crystal, space group, system, method, remark, vacuum work function [eV]
NaMoF6, Fm-3m, "(001) surface, 12.6 Å film", r2SCAN+rVV10, -, 5.89
Co2Mn3, -, "(001)-oriented film, about 9 Å thick ({11-21} on the underlying hexagonal axes), with Ni for the outermost Co", PBEsol, doubtful, 4.54
L12 Al3Ti(111) surface, -, 6.8 Å film, LDA, -, 4.69
AsSeCl, -, "neutral antisite As on the Se sublattice in a sheet, 36-atom cell", PBEsol+D3(BJ), doubtful, 5.52
SnAs, -, "(10-10)-oriented film, about 10 Å thick", LDA, -, 4.98
tetragonal CuNb2(001) surface, "P4/nmm, no. 129", 9.0 Å film, r2SCAN, -, 3.58
SnAuPd3, -, "(001)-oriented film, about 9 Å thick (on the ordered crystal's own axes), with Ag for the outermost Sn", HISS, -, 5.01
ScTiCo2, -, "(110) film, about 8 Å thick, with Lu for the outermost Sc", r2SCAN, -, 3.76